First-principles data

We ran PBE on sodium bismuth sulfide (NaBiS2) (R-3m, rhombohedral) (-0.5% biaxial strain in the (0001) plane) and found that its a-axis lattice constant is 4.048 Å, its c is 20.52 Å, its mass density is 5.064 g/cm3, its nearest-neighbor distance averaged over all atoms is 2.873 Å, its shortest bond length from Na to its first coordination sphere is 2.945 Å and its largest Na–ligand distance in the first coordination shell is 2.945 Å. We ran MACE-MPA-0 (machine-learned potential) on Bi2MgO6Sn (P4/mmm, tetragonal) and found that its volume is 12.9 Å³ per atom. When ordered GaP0.5As0.5 (Cm, monoclinic) is calculated with PBEsol+D3(BJ), the hole effective mass (harmonic mean over directions) is 0.119 m_e. When Ag2Al3Co2 (Cm, monoclinic) is calculated with LDA (VWN), the calculated E_gap is 0.00 eV. We ran PBEsol on ordered Ni3Ge0.5Si0.5 (P4/mmm, tetragonal) (-1% biaxial strain in the (001) plane) and found that its a-axis lattice constant is 3.459 Å, its c is 7.063 Å, its mass density is 8.899 g/cm3, its nearest-neighbor distance averaged over all atoms is 2.442 Å, its shortest bond length from Si to its first coordination sphere is 2.440 Å and its largest Si–ligand distance in the first coordination shell is 2.446 Å. When LiNiAl2 (Fm-3m) is calculated with PBEsol (remark: without LO-TO splitting), the maximum zone-center phonon frequency (no LO-TO splitting) is 488 cm-1. When ordered Mo0.75W0.25S1.25Se0.75 (P3m1, trigonal) (+1.6% biaxial strain in the (0001) plane, other dimensions held) is calculated with HSE06@PBE, the calculated E_gap is 1.05 eV. When CoGePd (P4/nmm, tetragonal) is calculated with PBEsol, the ΔH_f is -0.36 eV atom⁻¹.